When CdPbTe2 [R3m] is calculated with hybrid DFT (HSE06), the heat of formation is -0.4 eV/atom. When ordered InTe<sub>0.5</sub>S<sub>0.5</sub> [Pmn2<sub>1</sub>] is calculated with DFT (r2SCAN) (remark: without LO-TO splitting), the highest phonon wavenumber at q = 0 (without LO–TO splitting) is 306 cm-1. We ran DFT (r2SCAN) on Ag<sub>2</sub>CdGeSe<sub>3</sub>Te [Cm] and found that its volume per atom is 28 Å3/atom. When Si<sub>3</sub>CSn<sub>2</sub> [Imm2] is calculated with DFT (PBEsol), the calculated band gap is 0.0 eV.